amorphous indium gallium zinc oxide with an atomic ratio of In:Ga:Zn = 2:1:2, O atom (neighbours Ga at 1.88 Å (which has 5 O), Zn at 2.04 Å (4 O), In at 2.18 Å (4 O), In at 2.25 Å (6 O); 2.43 Å from the defect) at an O vacancy (charge +2; the missing O was bonded to 2 In and 1 Zn; nearest metals In at 1.7 Å, In at 2.4 Å, Zn at 2.8 Å, Ga at 3.1 Å and Zn at 3.5 Å) by r2SCAN with half a core hole (remark: such values missed their lab check; a learned potential made the glass) → E$_{onset}$(with defect) − E$_{onset}$(without defect) for the same atom's O K-edge absorption -0.72 eV, shift of the intensity-weighted mean energy of the O K-edge absorption vs. the same atom with the defect absent -0.34 eV
non-crystalline In$_2$O$_3$, O atom (neighbours In at 2.08 Å (which has 5 O), In at 2.20 Å (6 O), In at 2.29 Å (5 O), In at 2.45 Å (6 O); 2.32 Å from the defect) at an O vacancy (charge +2; the missing O was bonded to 4 In; nearest metals In at 2.5 Å, In at 2.5 Å, In at 2.5 Å, In at 2.7 Å and In at 3.5 Å) by r2SCAN with half a core hole (remark: such values missed their lab check; a learned potential made the glass) → E$_{onset}$(with defect) − E$_{onset}$(without defect) for the same atom's O K-edge absorption -0.86 eV, shift of the intensity-weighted mean energy of the O K-edge absorption vs. the same atom with the defect absent -0.47 eV